Computed values

Formula & Space group & Case & Functional & Remark & Substitutional energy [eV] \\
\hline
ZnAl₂O₄ spinel & - & H atom occupying an O lattice site (H_O), 1 in 16 & LAK & doubtful: it includes the strain energy of another functional's geometry & 7.86 \\
Rb2CaBr4 & C2/m & S substituting for Br (next to 2 Ca), 1 in 20 & HSE & - & 2.60 \\
face-centered cubic Pt & - & Fe substitutional (Fe_Pt), 1 in 27 & GGA-PBEsol & doubtful & -0.88 \\
hexagonal CaAu₂In & No. 194 & Sn atom occupying an In lattice site (Sn_In), 1 in 8 & BEEF-vdW & doubtful & 0.07 \\
triclinic ZrSn₃SSe₇ & No. 1 & N atom occupying a Se lattice site (N_Se) (site 1 of 7), 1 in 14 & MACE-MPA-0+D3(BJ) (machine-learned potential) & - & 1.11 \\
tetragonal CuAl₇ & No. 123 & Mn atom occupying a Cu lattice site (Mn_Cu), 1 in 8 & HSE & doubtful & -0.13 \\
tetragonal FeCo₅Ga₂ & No. 139 & Ge atom occupying a Ga lattice site (Ge_Ga), 1 in 8 & r2SCAN+rVV10 & doubtful: it includes the strain energy of another functional's geometry & 0.43 \\
cubic LaInF₆ & No. 225 & O atom occupying a F lattice site (O_F), 1 in 24 & SevenNet-l3i5+D3(BJ) (machine-learned potential) & - & 3.79 \\
La2IrRhP2O2 & P-4m2 & Mn substituting for Rh, 1 in 4 & GGA-PBEsol & doubtful & -0.50 \\
La3BiO & R-3m & C substituting for O, 1 in 7 & r²SCAN & - & 4.75 \\
CaTl2O4 & Cmcm & In substituting for Tl, 1 in 12 & r2SCAN+rVV10 & - & -2.60 \\
NaCl-type MgSe & - & Cl atom occupying a Se lattice site (Cl_Se), 1 in 27 & r²SCAN & doubtful & 0.70 \\